DFT results

HSE06-D3(BJ)//r2SCAN+rVV10 run on β-Si3N4(0001) with 6.0 NH2 and 6.0 NH per nm², reaction N-H* + N-Zr(C5H5)(NMe2)2* → (N)2Zr(C5H5)(NMe2)* + HNMe2 (later ligand exchange; following N-H* + ZrCp(NMe2)3 → N-Zr(C5H5)(NMe2)2* + HNMe2; the grafted Zr is bonded to one NH of the surface), 1.50 nm² cell finished: computed band gap of the thin slab before the reaction step (surface states included) = 4.11 eV, E_HOMO (slab, vs. vacuum, before reaction) = -4.94 eV, slab LUMO energy relative to vacuum before the reaction step = -0.82 eV
HSE06-D3(BJ)//r2SCAN+rVV10 run on amorphous SiO2 with 4.1 OH per nm², reaction O-H* + SiI4 → O-SiI3* + HI (first ligand exchange), 1.45 nm² cell (remark: one patch of a glass that a learned potential made) finished: computed band gap of the thin slab before the reaction step (surface states included) = 7.32 eV, E_HOMO (slab, vs. vacuum, before reaction) = -9.09 eV, slab LUMO energy relative to vacuum before the reaction step = -1.78 eV, computed gap between the highest occupied and lowest unoccupied levels of the thin slab at the transition state (surface states included) = 2.89 eV, computed E_gap (thin slab, incl. surface states, after reaction, any gas product removed) = 4.71 eV, position of the slab's highest filled level on the vacuum scale following the reaction and release of any volatile product = -7.38 eV
r2SCAN+rVV10 run on Ge(100)-(2×1), with one OH and one H on each dimer, and every OH on the same side of the row, etch step (*Ge)2(*GeH)Ge(OH) + HCl(g) → (*Ge)(*GeH)GeCl(OH) + *GeH (HCl breaking the Ge-Ge back bond), at the Ge that starts bonded to O at 1.80, Ge at 2.44, Ge at 2.45 and Ge at 2.52 Å, whose 2.45 Å bond breaks, 1.28 nm² cell (remark: its k-points omit Γ, so the gap may be too wide; the saddle covers only a later part of the step) finished: computed gap between the highest occupied and lowest unoccupied levels of the thin slab at the TS, including surface states = 1.30 eV
HSE06-D3(BJ)//r2SCAN+rVV10 run on I/Si(100)-(2×1) with I-Si-Si-I dimers, etch step (*Si)2(*SiI)SiI + HCl(g) → (*Si)2SiICl + *SiHI (HCl breaking the Si-Si dimer bond), 1.18 nm² cell (remark: includes the strain of a crowded layer; its k-points omit Γ, so the gap may be too wide) finished: computed initial thin-slab band gap including surface states = 1.84 eV, HOMO level of the slab before the etch step (E_vac = 0) = -5.86 eV, lowest unoccupied level of the slab relative to the vacuum level before reaction = -4.01 eV, computed gap between the highest occupied and lowest unoccupied levels of the thin slab at the TS, including surface states = 1.78 eV, computed gap between the highest occupied and lowest unoccupied levels of the thin slab with adsorbed products, including surface states = 1.87 eV
HSE06-D3(BJ)//r2SCAN+rVV10 run on otherwise clean Si(001)-2×1 with a top layer of Ge, reaction SbH* → Sb* + H* (decomposition of an adsorbed fragment; the group's H moves to a surface Ge atom that is bonded to its site) bridging neighbouring atoms of two dimers in one row (Ge and Ge), 2.36 nm² cell (remark: a state with two lone dangling bonds may have a lower, spin-polarized form; its k-points omit Γ, so the gap may be too wide) finished: computed gap between the highest occupied and lowest unoccupied levels of the thin slab bearing the adsorbed products (surface states included) = 0.91 eV
HSE06-D3(BJ)//r2SCAN+rVV10 run on (10-10) face of AlN with all outermost Al singly NH2-terminated and all outermost N singly H-terminated, reaction N-H* + Ti(NMe2)4 → N-Ti(NMe2)3* + HNMe2 (first ligand exchange), 0.93 nm² cell (remark: other bonds change too) finished: computed E_gap (thin slab, incl. surface states, after reaction, any gas product removed) = 2.96 eV, position of the slab's highest filled level on the vacuum scale following the reaction and release of any volatile product = -4.42 eV, lowest unoccupied energy level of the product slab with respect to vacuum, without any gaseous by-product = -1.47 eV
HSE06-D3(BJ)//r2SCAN+rVV10 run on bare monoclinic-phase HfO2(-111), reaction AlMe2* → AlMe* + Me* (further dissociation; following AlMe3 → AlMe2* + Me*; the grafted Al is bonded to two O of the surface), 1.31 nm² cell finished: computed band gap of the thin slab before the reaction step (surface states included) = 4.17 eV, E_HOMO (slab, vs. vacuum, before reaction) = -6.59 eV, slab LUMO energy relative to vacuum before the reaction step = -2.42 eV, computed gap between the highest occupied and lowest unoccupied levels of the thin slab at the transition state (surface states included) = 4.32 eV, computed gap between the highest occupied and lowest unoccupied levels of the thin slab bearing the adsorbed products (surface states included) = 4.32 eV
HSE06-D3(BJ)//r2SCAN+rVV10 run on chlorinated α-Al2O3 (0001) surface with 5.1 terminal Cl and 5.1 bridging OH per nm², reaction O-H* + WF6 → O-WF5* + HF (first ligand exchange), 1.37 nm² cell finished: computed band gap of the thin slab before the reaction step (surface states included) = 6.88 eV, E_HOMO (slab, vs. vacuum, before reaction) = -9.46 eV, slab LUMO energy relative to vacuum before the reaction step = -2.58 eV
HSE06-D3(BJ)//r2SCAN+rVV10 run on bare GaP(110), etch step *GaBr2 + Br2(g) → *GaBr2-Br + Br (on 1 P), where Br is shared with Ga (Br2 splitting its Br-Br bond; once the site has reacted with 2 Br2), 1.25 nm² cell (remark: its k-points omit Γ, so the gap may be too wide) finished: computed initial thin-slab band gap including surface states = 2.22 eV, HOMO level of the slab before the etch step (E_vac = 0) = -6.51 eV, lowest unoccupied level of the slab relative to the vacuum level before reaction = -4.28 eV, computed gap between the highest occupied and lowest unoccupied levels of the thin slab with adsorbed products, including surface states = 2.32 eV
HSE06-D3(BJ)//r2SCAN+rVV10 run on amorphous Si2N2O with 1.7 NH2, 3.4 OH and 3.4 NH per nm², reaction NH2* + MeOH → OMe* + NH3 (surface group's replacement), 1.18 nm² cell (remark: one patch of a glass that a learned potential made) finished: computed band gap of the thin slab before the reaction step (surface states included) = 5.19 eV, E_HOMO (slab, vs. vacuum, before reaction) = -6.25 eV, slab LUMO energy relative to vacuum before the reaction step = -1.06 eV
HSE06-D3(BJ)//r2SCAN+rVV10 run on adsorbate-free In0.5Ga0.5As(110), etch step (*As)(*Br)GaBr2 → the surface without it + GaBr3(g) (GaBr3 leaving; once the site has reacted with 3 Br2), 1.46 nm² cell (remark: its k-points omit Γ, so the gap may be too wide; the alloy is an ordered stand-in) finished: computed initial thin-slab band gap including surface states = 1.96 eV, HOMO level of the slab before the etch step (E_vac = 0) = -6.17 eV, lowest unoccupied level of the slab relative to the vacuum level before reaction = -4.21 eV, computed gap between the highest occupied and lowest unoccupied levels of the thin slab, surface states included, after the step and loss of any gaseous product = 1.92 eV, highest occupied orbital energy ε_HOMO of the slab relative to E_vac (post-step, any volatile product removed) = -5.71 eV, vacuum-aligned lowest unoccupied level of the product slab, free of gaseous products = -3.79 eV
HSE06-D3(BJ)//r2SCAN+rVV10 run on amorphous InGaZnO4 with 6.9 OH per nm², reaction O-SnCl3* + H2O → O-SnCl2(OH)* + HCl (co-reactant's ligand exchange; following O-H* + SnCl4 → O-SnCl3* + HCl; the grafted Sn is bonded to one O and one OH of the surface), 1.16 nm² cell (remark: one patch of a glass that a learned potential made) finished: computed band gap of the thin slab before the reaction step (surface states included) = 3.31 eV, E_HOMO (slab, vs. vacuum, before reaction) = -8.23 eV, slab LUMO energy relative to vacuum before the reaction step = -4.92 eV, computed E_gap (thin slab, incl. surface states, after reaction, any gas product removed) = 3.33 eV, position of the slab's highest filled level on the vacuum scale following the reaction and release of any volatile product = -7.75 eV, lowest unoccupied energy level of the product slab with respect to vacuum, without any gaseous by-product = -4.42 eV